DFT results

* HfZrO4 [Pc], Al on Hf's site next to a vacancy of O, polar orthorhombic phase, Hf and Zr in alternate (001) planes, charge +2, spin 1/2, on the O site with 2 Hf and 2 Zr at a mean 2.19 Å, about C1 symmetry, nucleus: Zr with 7 O at 2.01 to 2.36 Å, 2.36 Å from the atom with the most spin: DD-PBE0 on HSE06 geometries (remark: the isotropic part is numerically unsure by about 3 MHz; the isotropic part lacks core polarization) isotropic component of the ⁹¹Zr hyperfine tensor 2.46 MHz
* zircon-type ZrSiO4, silicon vacancy defect, charge -3, spin 1/2, about Cs symmetry, nucleus: Zr with 8 O at 1.98 to 2.41 Å, 2.15 Å from the atom with the most spin: r²SCAN on HSE06 geometries (remark: this charge is never the stable one; the isotropic part is numerically unsure by about 3 MHz; the isotropic part lacks core polarization; in a test radical the isotropic part was over 25% off the all-electron value) isotropic component of the ⁹¹Zr hyperfine tensor -3.89 MHz
* monoclinic ZrO2, complex of an oxygen vacancy defect and a zirconium vacancy defect, charge -3, spin 1/2, on the O site with 3 Zr at a mean 2.09 Å, about C1 symmetry, nucleus: Zr with 7 O at 2.06 to 2.28 Å, 3.39 Å from the atom with the most spin: HSE (remark: hardly checked against measurements for such a metal; much of the isotropic part may be the PAW potential's error; the isotropic part is numerically unsure by about 3 MHz; the orbital term is left out, and may be large; the isotropic part lacks core polarization) isotropic component of the ⁹¹Zr hyperfine tensor -10.2 MHz